First-principles data

According to DFT-PBE, substitutional Mo on the W site (site 2 of 4) in ordered WGe0.75Si1.25 (Cm, #8) (1 in 12) has a density of states N(E) averaged over approximately EF ± 0.4 eV of 0.176 states/eV per atom.

According to MACE-MPA-0 (machine-learned potential), a (100)-oriented FeLaSi surface (P4/nmm, #129) (6.1 Å film) has a surface energy γ of 1.1 J m⁻².

According to SevenNet-0+D3(BJ) (machine-learned potential), a neutral missing Br atom in Cs3BrI2 (Cmmm, #65) (24-atom cell, from the pure elements) has an E_form of 2.4 eV.

At the WC level, a neutral missing Ge atom in zinc-blende Si0.5Ge0.5 (32-atom cell) (remark: doubtful: the moment doesn't fit the electron count, so bands are partly filled on this k-mesh) shows a cell spin magnetic moment of 0.649 μ_B and a largest single-site spin moment (m_max) of 0.094 μ_B.

At the optB86b-vdW level, BiYSSe2 (R3m, #160) shows a reciprocal of the direction-averaged inverse hole effective mass of 0.843 m_e.

At the rSCAN level, ordered AlAs0.125P0.375Sb0.5 (R3m, #160) (remark: doubtful: it includes the strain energy of another functional's geometry) shows a formation energy from the elements of -0.4 eV per atom.

At the DFT-PBE level, the (0001) surface of β-Si3N4 (P63/m) (4.4 Å film) shows an E_vac − E_CBM of 4.6 eV. When Si3N4 (amorphous) is measured, the electron affinity is 2.1 eV.

According to r2SCAN+rVV10, Sc substituting for W in WMoS2Se2 (P-6m2) (1 in 4) has a substitution energy of -0.4 eV.

At the PET-OMat-S (machine-learned potential) level, TlYbSSe (R3m, #160) (remark: doubtful: it relaxed to a cell whose proportions differ from the given one's by over 8%) shows a formation energy from the elements of -1.4 eV per atom.

At the DFT-PBEsol level, a neutral Y antisite on the Tb site in Ga4YTb (P6/mmm, #191) (24-atom cell) shows a cell spin magnetic moment of 17.69 μ_B and a largest single-site spin moment (m_max) of 5.899 μ_B.

According to DFT-r2SCAN, the (11-20) surface of TaVC (P3m1) (7.5 Å film) (remark: doubtful: it includes the strain energy of another functional's geometry) has a surface energy γ of 3.6 J m⁻².

At the DFT-PBE level, a (11-20)-oriented film of PdTe (about 10 Å thick, with Ca for the outermost Pd) shows a density of states N(E) averaged over approximately EF ± 0.2 eV of 0.526 states/eV per atom.

At the revPBE level, a neutral interstitial O atom in C11b WSi2 (under -2.4% of biaxial strain in the (001) plane, 27-atom cell, W-rich) (remark: doubtful: it includes the strain energy of another functional's geometry) shows an E_form of 3.5 eV.

According to PBE+D3(BJ), a (100)-oriented AlAg2SrSb surface (I4mm, #107) (8.9 Å film) (remark: doubtful: it includes the strain energy of another functional's geometry) has a surface energy γ of 1.1 J m⁻².

At the DFT-PBEsol level, Si substituting for Sb in a sheet of AlSb (1 in 18) shows a density of states N(E) averaged over approximately EF ± 0.4 eV of 0.506 states/eV per atom.

According to DFT-r2SCAN, a (100)-oriented AgSrSF surface (P4/nmm, #129) (4.0 Å film) has an E_vac − E_CBM of 3.2 eV.

According to DFT-PBEsol, a (11-20)-oriented AuAsTe2 surface (P3m1, #156) (4.7 Å film) has a surface energy γ of 0.2 J m⁻².

According to SCAN, substitutional Te on the Br site (13-fold site) in phosgenite-type Pb2CO3Br2 (1 in 8) (remark: doubtful) has a cell spin magnetic moment of 1 μ_B.

At the r2SCAN+D3(BJ) level, a neutral missing Cd atom in CdCl2 (R-3m, #166) (48-atom cell) shows an average nearest-neighbor outward relaxation at the defect site of 0.001 Å and a largest displacement of a host atom of 0.053 Å.

According to MACE-MPA-0 (machine-learned potential), In2Ga2AlSbAs4 (Cm) has a longitudinal acoustic velocity (polycrystalline average) of 4.205 km s⁻¹, a speed of sound (shear waves, polycrystal) of 2.251 km s⁻¹ and an elastic-constant Debye temperature TD of 249.4 K.

According to DFT-PBEsol, Y2GeSiO7 (Cm) has a volume of 13 Å³ per atom.

According to PET-MAD-S 1.6 (machine-learned potential), ordered CdS0.5Se0.5 (R3m, #160) has a volume of 27 Å³ per atom.

At the MACE-MPA-0 (machine-learned potential) level, MoCr3 (Fm-3m, #225) shows a Voigt–Reuss–Hill shear modulus of 110.9 GPa, an E_Hill of 291.0 GPa, an ω_max(Γ) of the simulation cell of 291.0 cm⁻¹, a ΔE_mix vs. Im-3m Cr and Im-3m Mo of 74.40 meV per atom, a ν_VRH of 0.312 and a longitudinal acoustic velocity (polycrystalline average) of 7.091 km s⁻¹.

At the DFT-PBEsol level, CuPtS2 (P4/mmm, #123) shows a volume of 15 Å³ per atom.